Computed values

Q: What does r²SCAN+rVV10 give for a-Hf22Si11.3O66.7 (remark: a learned potential made the glass)?
A: The harmonic specific heat at 500 K is 0.401 J g⁻¹ K⁻¹ and the harmonic specific heat at 600 K is 0.419 J g⁻¹ K⁻¹.

Task: estimate the r²SCAN+rVV10 result for a-Ga38.4Mg2O59.6 (remark: a learned potential made the glass).
Answer: harmonic specific heat at 100 K 0.204 J g⁻¹ K⁻¹, harmonic specific heat at 150 K 0.308 J g⁻¹ K⁻¹, harmonic specific heat at 200 K 0.390 J g⁻¹ K⁻¹, harmonic specific heat at 250 K 0.453 J g⁻¹ K⁻¹, harmonic specific heat at room temperature 0.501 J g⁻¹ K⁻¹ and harmonic specific heat at 400 K 0.563 J g⁻¹ K⁻¹

Q: What does r²SCAN+rVV10 give for a-SiN:H (70 at.% Si, 19 at.% N and 11 at.% H, 2.304 g/cm3) (remark: a learned potential made the glass)?
A: The harmonic specific heat at 100 K is 0.269 J g⁻¹ K⁻¹, the harmonic specific heat at 150 K is 0.439 J g⁻¹ K⁻¹, the harmonic specific heat at 200 K is 0.575 J g⁻¹ K⁻¹, the harmonic specific heat at 250 K is 0.679 J g⁻¹ K⁻¹, the harmonic specific heat at room temperature is 0.757 J g⁻¹ K⁻¹ and the harmonic specific heat at 400 K is 0.862 J g⁻¹ K⁻¹.

Task: estimate the r²SCAN+rVV10 result for amorphous germanium-tellurium-selenium (25 at.% Ge, 37 at.% Te and 38 at.% Se) (remark: a learned potential made the glass).
Answer: harmonic specific heat at 100 K 0.191 J g⁻¹ K⁻¹, harmonic specific heat at 150 K 0.222 J g⁻¹ K⁻¹, harmonic specific heat at 200 K 0.237 J g⁻¹ K⁻¹, harmonic specific heat at 250 K 0.245 J g⁻¹ K⁻¹, harmonic specific heat at room temperature 0.250 J g⁻¹ K⁻¹ and harmonic specific heat at 400 K 0.255 J g⁻¹ K⁻¹

Task: estimate the r²SCAN+rVV10 result for amorphous indium-germanium-selenium-sulfur (16 at.% In, 18 at.% Ge, 37 at.% Se and 29 at.% S) (remark: a learned potential made the glass).
Answer: harmonic specific heat at 100 K 0.223 J g⁻¹ K⁻¹, harmonic specific heat at 150 K 0.275 J g⁻¹ K⁻¹, harmonic specific heat at 200 K 0.304 J g⁻¹ K⁻¹, harmonic specific heat at 250 K 0.320 J g⁻¹ K⁻¹, harmonic specific heat at room temperature 0.330 J g⁻¹ K⁻¹ and harmonic specific heat at 400 K 0.341 J g⁻¹ K⁻¹

Task: estimate the r²SCAN+rVV10 result for amorphous La37Sc24Ti23Zr16 oxide (remark: a learned potential made the glass).
Answer: harmonic specific heat at 500 K 0.531 J g⁻¹ K⁻¹ and harmonic specific heat at 600 K 0.546 J g⁻¹ K⁻¹

Task: estimate the r²SCAN+rVV10 result for amorphous indium-germanium-tellurium (12 at.% In, 11 at.% Ge and 77 at.% Te) (remark: a learned potential made the glass).
Answer: harmonic specific heat at 100 K 0.172 J g⁻¹ K⁻¹, harmonic specific heat at 150 K 0.190 J g⁻¹ K⁻¹, harmonic specific heat at 200 K 0.197 J g⁻¹ K⁻¹, harmonic specific heat at 250 K 0.201 J g⁻¹ K⁻¹, harmonic specific heat at room temperature 0.203 J g⁻¹ K⁻¹ and harmonic specific heat at 400 K 0.205 J g⁻¹ K⁻¹

Q: What does r²SCAN+rVV10 give for a-Ti20Zr13.3O66.7 (remark: a learned potential made the glass)?
A: The harmonic specific heat at 500 K is 0.680 J g⁻¹ K⁻¹ and the harmonic specific heat at 600 K is 0.705 J g⁻¹ K⁻¹.

Q: What does r²SCAN+rVV10 give for amorphous silver-arsenic-sulfur (17 at.% Ag, 33 at.% As and 50 at.% S) (remark: a learned potential made the glass)?
A: The harmonic specific heat at 100 K is 0.258 J g⁻¹ K⁻¹, the harmonic specific heat at 150 K is 0.321 J g⁻¹ K⁻¹, the harmonic specific heat at 200 K is 0.357 J g⁻¹ K⁻¹, the harmonic specific heat at 250 K is 0.377 J g⁻¹ K⁻¹, the harmonic specific heat at room temperature is 0.389 J g⁻¹ K⁻¹ and the harmonic specific heat at 400 K is 0.403 J g⁻¹ K⁻¹.

Task: estimate the r²SCAN result for cobalt-gallium-boron metallic glass (70 at.% Co, 5 at.% Ga and 25 at.% B) (remark: a learned potential made the glass).
Answer: harmonic specific heat at 500 K 0.492 J g⁻¹ K⁻¹ and harmonic specific heat at 600 K 0.502 J g⁻¹ K⁻¹

Q: What does r²SCAN+rVV10 give for amorphous As27Te29S27Se17 (remark: a learned potential made the glass)?
A: The harmonic specific heat at 100 K is 0.216 J g⁻¹ K⁻¹, the harmonic specific heat at 150 K is 0.256 J g⁻¹ K⁻¹, the harmonic specific heat at 200 K is 0.277 J g⁻¹ K⁻¹, the harmonic specific heat at 250 K is 0.289 J g⁻¹ K⁻¹, the harmonic specific heat at room temperature is 0.296 J g⁻¹ K⁻¹ and the harmonic specific heat at 400 K is 0.304 J g⁻¹ K⁻¹.

Q: What does r²SCAN+rVV10 give for a-Si:H (88 at.% Si and 12 at.% H, 2.144 g/cm3) (remark: a learned potential made the glass)?
A: The harmonic specific heat at 500 K is 0.882 J g⁻¹ K⁻¹ and the harmonic specific heat at 600 K is 0.910 J g⁻¹ K⁻¹.

Q: What does r²SCAN+rVV10 give for amorphous germanium-tellurium-selenium (34 at.% Ge, 53 at.% Te and 13 at.% Se) (remark: a learned potential made the glass)?
A: The harmonic specific heat at 100 K is 0.187 J g⁻¹ K⁻¹, the harmonic specific heat at 150 K is 0.213 J g⁻¹ K⁻¹, the harmonic specific heat at 200 K is 0.225 J g⁻¹ K⁻¹, the harmonic specific heat at 250 K is 0.231 J g⁻¹ K⁻¹, the harmonic specific heat at room temperature is 0.235 J g⁻¹ K⁻¹ and the harmonic specific heat at 400 K is 0.238 J g⁻¹ K⁻¹.

Task: estimate the r²SCAN+rVV10 result for a-Si20.1Y11.2B4.7O64 (remark: a learned potential made the glass).
Answer: harmonic specific heat at 100 K 0.236 J g⁻¹ K⁻¹, harmonic specific heat at 150 K 0.360 J g⁻¹ K⁻¹, harmonic specific heat at 200 K 0.458 J g⁻¹ K⁻¹, harmonic specific heat at 250 K 0.539 J g⁻¹ K⁻¹, harmonic specific heat at room temperature 0.604 J g⁻¹ K⁻¹ and harmonic specific heat at 400 K 0.702 J g⁻¹ K⁻¹

Q: What does r²SCAN+rVV10 give for a-Hf38.4O31.4N30.2 (remark: a learned potential made the glass)?
A: The harmonic specific heat at 500 K is 0.286 J g⁻¹ K⁻¹ and the harmonic specific heat at 600 K is 0.296 J g⁻¹ K⁻¹.

Q: What does r²SCAN+rVV10 give for amorphous germanium-arsenic-selenium (25 at.% Ge, 40 at.% As and 35 at.% Se) (remark: a learned potential made the glass)?
A: The harmonic specific heat at 500 K is 0.322 J g⁻¹ K⁻¹ and the harmonic specific heat at 600 K is 0.324 J g⁻¹ K⁻¹.

Task: estimate the r²SCAN+rVV10 result for a-Zn30.4Sn13O56.5 (remark: a learned potential made the glass).
Answer: harmonic specific heat at 100 K 0.202 J g⁻¹ K⁻¹, harmonic specific heat at 150 K 0.291 J g⁻¹ K⁻¹, harmonic specific heat at 200 K 0.359 J g⁻¹ K⁻¹, harmonic specific heat at 250 K 0.408 J g⁻¹ K⁻¹, harmonic specific heat at room temperature 0.443 J g⁻¹ K⁻¹ and harmonic specific heat at 400 K 0.486 J g⁻¹ K⁻¹

Q: What does r²SCAN+rVV10 give for a-In24.2Sn11Ga2.6O62.2 (remark: a learned potential made the glass)?
A: The harmonic specific heat at 100 K is 0.164 J g⁻¹ K⁻¹, the harmonic specific heat at 150 K is 0.239 J g⁻¹ K⁻¹, the harmonic specific heat at 200 K is 0.297 J g⁻¹ K⁻¹, the harmonic specific heat at 250 K is 0.339 J g⁻¹ K⁻¹, the harmonic specific heat at room temperature is 0.369 J g⁻¹ K⁻¹ and the harmonic specific heat at 400 K is 0.408 J g⁻¹ K⁻¹.

Task: estimate the r²SCAN+rVV10 result for a-B4C (1.972 g/cm3) (remark: a learned potential made the glass).
Answer: harmonic specific heat at 100 K 0.190 J g⁻¹ K⁻¹, harmonic specific heat at 150 K 0.425 J g⁻¹ K⁻¹, harmonic specific heat at 200 K 0.683 J g⁻¹ K⁻¹, harmonic specific heat at 250 K 0.924 J g⁻¹ K⁻¹, harmonic specific heat at room temperature 1.13 J g⁻¹ K⁻¹ and harmonic specific heat at 400 K 1.45 J g⁻¹ K⁻¹

Q: What does r²SCAN+rVV10 give for amorphous germanium-arsenic-tellurium (39 at.% Ge, 22 at.% As and 39 at.% Te) (remark: a learned potential made the glass)?
A: The harmonic specific heat at 100 K is 0.195 J g⁻¹ K⁻¹, the harmonic specific heat at 150 K is 0.227 J g⁻¹ K⁻¹, the harmonic specific heat at 200 K is 0.242 J g⁻¹ K⁻¹, the harmonic specific heat at 250 K is 0.249 J g⁻¹ K⁻¹, the harmonic specific heat at room temperature is 0.253 J g⁻¹ K⁻¹ and the harmonic specific heat at 400 K is 0.258 J g⁻¹ K⁻¹.

Task: estimate the r²SCAN result for amorphous Fe70B22Nb8 (remark: a learned potential made the glass).
Answer: harmonic specific heat at 500 K 0.480 J g⁻¹ K⁻¹ and harmonic specific heat at 600 K 0.488 J g⁻¹ K⁻¹

Task: estimate the r²SCAN+rVV10 result for a-Hf20Zr9.3Ti4O66.7 (remark: a learned potential made the glass).
Answer: harmonic specific heat at 500 K 0.391 J g⁻¹ K⁻¹ and harmonic specific heat at 600 K 0.405 J g⁻¹ K⁻¹

Q: What does r²SCAN+rVV10 give for a-Hf25.8Ti4.4Al3.7O66 (remark: a learned potential made the glass)?
A: The harmonic specific heat at 100 K is 0.124 J g⁻¹ K⁻¹, the harmonic specific heat at 150 K is 0.189 J g⁻¹ K⁻¹, the harmonic specific heat at 200 K is 0.241 J g⁻¹ K⁻¹, the harmonic specific heat at 250 K is 0.280 J g⁻¹ K⁻¹, the harmonic specific heat at room temperature is 0.310 J g⁻¹ K⁻¹ and the harmonic specific heat at 400 K is 0.347 J g⁻¹ K⁻¹.

Q: What does r²SCAN+rVV10 give for a-In33Si5.8O61.2 (remark: a learned potential made the glass)?
A: The harmonic specific heat at 500 K is 0.450 J g⁻¹ K⁻¹ and the harmonic specific heat at 600 K is 0.465 J g⁻¹ K⁻¹.